Computed values

Compound, Space group, Case, Method, Result
tetragonal CaCrF₄ (calcium chromium fluoride), "I4/mcm, #140", NSP calculation, DFT-PBEsol, atomic volume 12.5 Å3/atom
B2 TiRu, Pm-3m, +3% uniaxial strain along [001], DFT-PBE, "near-Fermi-level density of states (DOS, window half-width ≈ 0.2 eV) 0.276 states/eV per atom; average vF 6.150 10⁵ m/s; longitudinal stress in uniaxial tension (+) or compression (−) 9.286 GPa"